DFT results

DFT (r2SCAN) gives Cu on Mo's site in Mo2C (space group Pbcn) a partial charge on copper from Bader analysis of 0.32 e, a μ(Cu) of 0.0 Bohr magnetons, a relaxation volume of -2.1 Å3 and a nearest Cu–C separation of 2.08 Å. DD-RSH-CAM gives Bi on P's site in GaAl3P4 (space group P-43m) (an ordered alloy) a free-to-bound emission linewidth at 300 K (electron capture in charge state +1) of 0.32 eV. r2SCAN+rVV10 gives the reaction [C4H10O2Si]H* + RuO4 → [C4H10O2Si]ORuO2(OH)* at a full inhibitor layer of butyltrihydroxysilane (bound by Si(nBu)(OH)3 + H* → SiC4H11O2* + H2O; 2.8 per nm²), less one molecule per cell, on a-SiO2 (4.1 OH/nm²) (lateral cell area: 1.45 nm²) (remark: an unconfirmed saddle; one patch of a glass that a learned potential made; the slab has a lower form) a reacting H-O distance at the transition state of 1.13 Å, a reacting C-O distance at the transition state of 2.49 Å and a reacting C-H distance at the transition state of 1.45 Å. rev-vdW-DF2//r2SCAN+rVV10 predicts that the reaction BH3(g) → BH2* + H* (dissociative adsorption) at the two atoms of one dimer (bare Si and bare Si) on clean Si0.5Ge0.5(001)-(2×1) surface of a layer commensurate with the silicon lattice (−2.0% in-plane strain) (2.36 nm² slab cell) (remark: r2SCAN+rVV10 missed its lab check on barriers; one random arrangement of the alloy) has a forward reaction barrier from the adsorbed state of 0.09 eV, a ΔE‡ measured from the infinitely separated reactants of -1.76 eV and a reverse barrier of 0.04 eV. DFT-LDA predicts that monoclinic (P21/c) Hf0.5Zr0.5O2 (clamped to the polar phase's (011) plane at +3% biaxial strain, in its own lowest orientation, one quasi-random Hf16Zr16O64 cell) (remark: not checked against measurements) has a shortest cell edge in the pseudocubic setting of 4.871 Å, a bpc (apc ≤ bpc ≤ cpc) of 5.003 Å and a longest pseudocubic lattice parameter of 5.354 Å. r2SCAN+rVV10 on r2SCAN geometries predicts that cleavage through a sheet of Ga on Al sites in the (10-10) plane of AlN (space group No. 186) (wurtzite-type, 1 Ga per 4 planar primitive cells (1.62 at./nm²), electrically neutral cell, fracture through the 1.79 Å gap between atomic planes, Al and N in the outermost layer of each face) (remark: not checked against measurements; may depend on the slab's thickness) has a change in relaxed work of separation per Ga atom (bulk-to-surface segregation energy, negative if embrittling) of -0.31 eV, a change in relaxed work of separation ΔW_sep/W_sep,0 relative to the pure crystal of -1.5 % and a relaxed W_sep (total for the two surfaces) of 5.16 J/m². B3LYP-D4/C-PCM predicts that the second transition state in the aqueous cleavage of the Si-Si bond of SiH(OH)-SiH2 in the ring SiH(OH)(SiH2)3 (a cluster model of amorphous silicon) by water (3 further explicit waters, in pure water, direct path with no adduct; at this point: 2 H transfers) has a silicon–silicon separation along the bond to the leaving group of 4.113 Å and a magnitude of the imaginary vibrational frequency of 486 cm^-1. transition-state theory on rev-vdW-DF2//r2SCAN+rVV10 gives the reaction Si2H6(g) → Si2H5* + H* (dissociative adsorption) at the two atoms of one dimer (bare Si and bare Si) on clean Si(001)-2x1, one C in the nearest non-bonded like site of the top layer (2.36 nm² slab cell) (remark: r2SCAN+rVV10 missed its lab check on barriers) a log10 of the gas-surface reaction rate in s⁻¹ per free site at a reactant gas pressure of 1 Torr and 400 °C of 3.7, a log10 of the gas-surface reaction rate in s⁻¹ per free site at a reactant gas pressure of 1 Torr and 600 °C of 3.3, a log10 of the gas-surface reaction rate in s⁻¹ per free site at a reactant gas pressure of 1 Torr and 800 °C of 3.1, a log10 of the gas-surface reaction rate in s⁻¹ per free site at a reactant gas pressure of 1 Torr and 1000 °C of 2.9, a log10 of the rate constant in s⁻¹ from the adsorbed state at 400 °C of 10.6 and a log10 of the rate constant in s⁻¹ from the adsorbed state at 600 °C of 10.9. DFT (r2SCAN) gives an In atom (bonded to 5 O; 3.69 Å from the defect) at interstitial H (charge +1; as a hydroxyl; nearest metals In at 2.6 Å, In at 2.7 Å, In at 2.7 Å, Zn at 2.7 Å and Zn at 3.6 Å) in low-density a-InGaZnO4 model with ρ = 5.24 g·cm⁻³ (remark: such values missed their lab check, which had only other elements; a learned potential made the glass) a QCC C_Q for In-115 of 325 MHz and a quadrupolar asymmetry of 0.47. r2SCAN+rVV10 predicts that wurtzite GaN with Zn on 25% of the cation sites and Nb on 12.5% of the cation sites (stress-free, one quasi-random Ga30Zn12Nb6N48 cell, single domain) (remark: this method missed its lab check) has a 33 component of the piezoelectric strain tensor d of 5.2 pm/V, a 31 component of the piezoelectric strain tensor d of -2.2 pm/V, a 15 component of the piezoelectric strain tensor d of -3.0 pm/V and an effective thin-film piezoelectric constant d33,f, clamped in plane, along c of 3.62 pm/V. hybrid DFT (HSE06) predicts that a chromium substitutional on scandium in cubic Sc2O3 (8a site, CN = 6 (O), d_avg = 2.12 Å) (remark: less sure for a partly filled d or f shell; the host's gap may be too narrow; this method missed its lab check) has a (2+/+) charge transition level above the VBM of 0.41 eV, a (2+/+) charge transition level below the CBM of 5.31 eV, a (+/0) charge transition level above the VBM of 1.39 eV, a (+/0) charge transition level below the CBM of 4.32 eV, a (0/-) charge transition level above the VBM of 4.73 eV and a (0/-) charge transition level below the CBM of 0.99 eV. rev-vdW-DF2 predicts that an ordered monolayer of the thiol C2H6S (R-SH → RS* + H*, R = ethyl, H* on a surface anion) on bare (101)-oriented anatase TiO2 substrate (packing density 5.17 molecules/nm², 2 per supercell) (remark: this kind of calculation missed its lab check; such changes were mostly too negative; protons moved, so the layer isn't quite the equation's product) has a coating-induced work function change Δφ from the vacuum level shift under flat-band conditions of -1.38 eV. r2SCAN+rVV10 gives Sr3Zr2O7 in the Ruddlesden-Popper structure (orthorhombic Cmc2_1, stress-free, axes of the undistorted Ruddlesden-Popper cell, a ≤ b) (remark: not checked against measurements) an average cation–anion–cation bond angle between linked octahedra of 157.4 degrees. PBEsol at r2SCAN's lattice gives the nitrogen–tin complex (N_Si–Sn_Si) in Si-I (charge -1, Cs but nearly C3v symmetry, local vibrational mode: the 2nd highest of 2) a vibrational wavenumber in the harmonic approximation using a cell with 64 sites and a single k point of 620 cm^-1. rev-vdW-DF2 predicts that an ordered monolayer of the thiol C6H6S (R-SH → RS* + ½ H2, R = phenyl) on Ta(110) (clean surface) (packing density 5.21 molecules/nm², 2 per supercell) (remark: not checked against measurements) has a reaction energy per molecule relative to the uncoated surface and gas-phase molecules (negative = favorable) of -2.90 eV, an area-normalised energy of reaction between the uncoated substrate and the vapour (negative when exothermic) of -15.1 eV/nm² and a bare-surface work function Φ0 of 5.01 eV. CCSD(T)//ωB97X-D3(BJ) predicts that electron-impact dissociative attachment of BBr3(CO) gas forming BBr2(CO) and Br⁻ (remark: not checked against measurements) has a thermodynamic energy threshold E_thr at 0 K of -0.47 eV. B3LYP-D4/C-PCM predicts that the ninth transition state in the aqueous cleavage of the Si-N bond of Si(NH2)2F-NHSiH3 (a cluster model of silicon nitride) by water (helped by H2SO4) (3 further explicit waters, etchant at 1 mol/L, its parts already together, associative path; at this point: Si-N breaks) has a Si–N_LG distance (LG: leaving group) of 3.101 Å and a magnitude of the imaginary vibrational frequency of 54 cm^-1. RPBE//rev-vdW-DF2 predicts that the reaction SiHF* → SiF* + H* on Si-terminated Mo3Si(110) (remark: the top lies below the separated reactants or products) has an activation barrier relative to the adsorbed reactant of 0.20 eV. HSE06 on r2SCAN geometries (VASP) gives Mg on Ga's site at the intrinsic stacking fault on (111) in GaP (space group F-43m) (charge -1) (remark: not checked against measurements; uncertain by about 0.005 eV from the potential step across the fault) a dopant segregation energy at the site closest to the fault plane, taken from the side of the polar fault with the lower dopant energy, negative values meaning segregation is favored of -0.048 eV. CCSD(T)//ωB97X-D3(BJ) predicts that the F⁻ + AlI⁺ ion-pair channel of gas-phase AlFI under electron impact (remark: not checked against measurements) has a thermodynamic energy threshold E_thr at 0 K of 10.10 eV. PBE0-D3(BJ)//ωB97X-D3(BJ) predicts that the gas-phase ion-pair formation e⁻ + NMe3 → CH2NMe2⁺ + H⁻ + e⁻ (parent molecule: trimethylamine) (remark: not checked against measurements) has a thermodynamic energy threshold E_thr at 0 K of 8.76 eV. r2SCAN-D4/SMD//B3LYP-D4 with 12 explicit outer waters predicts that the aqueous-phase ligand substitution [Cu(H2O)6]²⁺ + C2H4NO2⁻ → [Cu(C2H4NO2)(H2O)3]⁺ + 3 H2O (ligand, in any protonation state: acetohydroxamate) (remark: the same calculation in ωB97M-V/SMD missed its lab check; the method's mean absolute error on like measurements is 1.9 log units) has a log K for binding at 25 °C of 10.8. r2SCAN+rVV10 predicts that zinc blende Al0.75Sc0.25N with O on 12.5% of the anion sites and compensating vacancies on 4.17% of the cation sites (stress-free, one quasi-random Al34Sc12N42O6 cell) has an ECN(O) of 2.8 and a mean interatomic distance from O to its bonded neighbors of 1.862 Å. DFT (r2SCAN) predicts that Ba-substituted polar orthorhombic HfO2 with Ba on 3.12% of cation sites and 1.56% of the O sites vacant to compensate it ((001) epitaxial film, biaxial strain of -1%, alloy modelled by one Hf31BaO63 SQS, spatially uniform switching via a tetragonal structure) (remark: not checked against measurements) has a ferroelectric switching barrier of 93.9 meV per formula unit, an E_reversed − E_initial (dopants fixed in place) of 55.4 meV per formula unit and a ferroelectric polarization Ps along c, half of the total reversal 2P_s of 49.3 μC/cm². a collision-limit estimate on r2SCAN-D4//PBE0-D3(BJ) gives the gas-phase reaction Ta(NtBu)H3 → Ta(NtBu)H2 + H (remark: not checked against measurements) a log10 of the upper limit to the high-pressure-limit rate constant (s⁻¹) at 200 °C of -18.9, a log10 of the upper limit to the high-pressure-limit rate constant (s⁻¹) at 300 °C of -12.6 and a log10 of the upper limit to the high-pressure-limit rate constant (s⁻¹) at 400 °C of -8.1. ωB97X-D3(BJ) gives gaseous WI3⁻ (quintet, anion of: tungsten triiodide) a Hirshfeld charge q(W) of 0.02 e, a least positive Hirshfeld charge at a single I center of -0.35 e, a maximum I partial atomic charge (Hirshfeld) of -0.32 e, a spin population (Hirshfeld) of the tungsten atom of 3.47, a min. Hirshfeld spin on one I atom of 0.15 and a highest iodine atomic spin population (Hirshfeld) of 0.19. rev-vdW-DF2 predicts that an ordered monolayer of the alkyne C14H26 (R-C≡CH → RCC* + ½ H2, R = dodecyl) on Cu(100) (clean surface) (packing density 5.26 molecules/nm², 2 per supercell) (remark: not checked against measurements) has a reaction energy per molecule relative to the uncoated surface and gas-phase molecules (negative = favorable) of -1.97 eV, an area-normalised energy of reaction between the uncoated substrate and the vapour (negative when exothermic) of -10.3 eV/nm² and a bare-surface work function Φ0 of 4.81 eV. hybrid DFT (HSE06) gives CaPt2Ge2 (space group No. 129) (remark: not checked against measurements; the lattice has imaginary phonons at 295 K in one or more functionals) a Sharvin conductance per unit area through the (001) plane of 0.215 ×10¹⁵ S/m², a Sharvin conductance per unit area through the (100) plane of 0.664 ×10¹⁵ S/m², a Sharvin conductance per unit area through the (110) plane of 0.664 ×10¹⁵ S/m², a Sharvin conductance per unit area through the (101) plane of 0.629 ×10¹⁵ S/m², a Sharvin conductance per unit area through the (111) plane of 0.645 ×10¹⁵ S/m² and an orientation-averaged ballistic conductance per unit area of 0.554 ×10¹⁵ S/m². BEEF-vdW on rescaled rev-vdW-DF2 geometries predicts that platinum replacing one host atom in the outermost plane of the titanium (0001) surface (remark: the same calculation in rev-vdW-DF2 missed its lab check on pure metals; magnetic, but relaxed without spin) has an energy to replace one titanium atom with platinum using the elemental solids as reservoirs of -2.12 eV and an energy of segregation from the corresponding site 4.5 Å deep to this site (negative if favorable) of -0.44 eV. r2SCAN on r2SCAN+rVV10 geometries gives an N atom (in C6H16N, which has no bond to the surface; bonded to H and 3 C; donating an H bond to O) of reacted NEt3 (turned into C6H16N (with H from the slab, with no bond to the surface)) on TiN(111) with a mixed O/OH termination (O:OH = 2:1) filling all sites of the next N layer (coverage 1.08 × 10¹⁴ cm⁻²) (remark: an idealized termination; other products may be lower) a ground-state Bader charge of N of -1.14 e. ωB97X-D3(BJ) predicts that the post-reaction complex of the ligand exchange Ga(CH3)3 + BCl3 → Ga(CH3)2Cl + BCl2CH3 in the gas phase (spin multiplicity 1) has a r_B–C (bond formed during the reaction) of 1.57 Å and a Mayer bond index of the B-C bond that the reaction creates of 1.24. r2SCAN+rVV10 predicts that a free-standing (011) film of 8 cation layers cut from polar orthorhombic (Pca21) HfO2 (polar axis c, with 3 HCl taken up on each face per 37 Å² cell) (remark: not checked against measurements; it may have no barrier to the lower form; only metastable) has a mean bond length of Cl bound to 1 cation (at the polarization's negative face) of 2.50 Å, a mean Bader charge of Cl bound to 1 cation (at the polarization's negative face) of -0.68 e, a mean bond length of chlorine with 2 cation neighbours on the negatively polarised face of 2.66 Å, an average net Bader charge of Cl with 2 cation neighbors at the P− surface of -0.69 e, a mean bond length of oxygen with 3 cation neighbours on the negatively polarised face of 2.04 Å and an average net Bader charge of O with 3 cation neighbors at the P− surface of -1.28 e.